Simulation summary

Formula; System; Method; Remark; Bader charge of Hf (ground state) [e]; Bader charge of Hf (with the core hole, counting its charge) [e]; Range of the initial-state Hf 4f7/2 shifts over the like atoms (highest less lowest) [eV]
OH-terminated m-HfO2(-111) (terminal OH: 2.3 nm⁻², bridging OH: 2.3 nm⁻²); "surface Hf atom (bonded to 6 O, and to O of the adsorbate; 1.6 Å below the adsorbate-free surface's top heavy atom; one of 3 alike) beside intact adsorbed Co(CO)3(NO), coverage 0.76 per nm²"; r2SCAN on r2SCAN+rVV10 geometries; a bond of the surface opens; 2.66; 2.78; 0.14